| Crystal | Symmetry | Case | Method | Result |
|---|---|---|---|---|
| chalcopyrite-type CuPN2 | - | Ag_Cu, in equilibrium with the phases into which the crystal would decompose | r2SCAN with HSE06 band edges | midgap formation energy 1.01 eV |
| Ni2FeSe6 | C2/m | - | r2SCAN+rVV10 | calculated Eg (monolayer) 0.00 eV |